{"compound": "Cu3Au-type MnNi3", "system": "zinc-on-manganese substitution, 1 out of 8", "method": "r2SCAN+rVV10", "density of states within about 0.4 eV of the Fermi energy [states/eV per atom]": 0.683, "spin polarization P close to the Fermi level [%]": -26.48, "cell spin magnetic moment [μB]": 39.36, "largest atomic spin magnetic moment [μB]": 3.598}
{"compound": "IrSn2", "system": "slab model of the (311) surface, slab thickness of about 8 Å", "method": "HISS", "work function φ [eV]": 4.75}
{"compound": "FeN4", "space_group": "P-1", "system": "(110) surface, 3.6 Å film", "method": "PBEsol+SOC", "calculated electronic band gap [eV]": 0.00}
{"compound": "AlBa3O5", "space_group": "No. 140", "system": "cadmium-on-aluminum substitution, 1 out of 8", "method": "DFT (r2SCAN)", "density of states within about 0.4 eV of the Fermi energy [states/eV per atom]": 0.840}
{"compound": "BiMg6Sn5", "space_group": "No. 71", "method": "DFT (PBEsol)", "remark": "without LO-TO splitting", "highest optical phonon frequency at Γ [cm⁻¹]": 191}
{"compound": "V3Al", "space_group": "Pm-3n", "system": "Ir substituting for Al, 1 in 8", "method": "PET-OMat-S (machine-learned potential)", "substitutional energy [eV]": -2.03}
{"compound": "Rb2NaCuF6", "space_group": "Fm-3m", "method": "DD-RSH-CAM", "total magnetic moment per atom [μB per atom]": 0.20}
{"compound": "AuNNb3", "space_group": "No. 166", "method": "hybrid DFT (HSE06)", "density of states within about 0.4 eV of the Fermi energy [states/eV per atom]": 0.570}